Calculated properties

When a Hf atom (in Cl3Hf; bonded to 3 Cl, and to 4 W of the surface) of the adsorbed product of the step HfCl4 → HfCl3* + Cl* on bare W(110) (coverage 0.88 per nm²) is calculated with PBEsol ΔSCF on r2SCAN+rVV10 geometries (remark: not checked against measurements; the product may have lower forms; less sure for a transition metal in a compound), the ΔBE(Hf 4f7/2) vs. Hf bonded to 4 Cl in gas-phase HfCl4, after adding the work function Φ of the adsorbate-free surface is -3.72 eV.